Calculated properties

We ran BEEF-vdW on rev-vdW-DF2 geometries on an ordered monolayer of the carboxylic acid C12H25NO2 (R-COOH → RCOO* + ½ H2, R = 11-aminoundecyl) on clean cobalt (0001) surface (coverage 3.81 molecules nm⁻², 1 per surface cell) (remark: not checked against measurements; uncertain by about 0.2 μB) and found that its spin moment of the ferromagnetic slab after coating minus that before is 0.0 μB per molecule.

We ran optB88-vdW on rev-vdW-DF2 geometries on an ordered monolayer of the thiol C6HF5S (R-SH → RS* + ½ H2, R = pentafluorophenyl) on clean nickel (111) surface (coverage 2.75 molecules nm⁻², 1 per surface cell) (remark: not checked against measurements; uncertain by about 0.2 μB; a lower structure may have been missed) and found that its spin moment of the ferromagnetic slab after coating minus that before is -0.8 μB per molecule.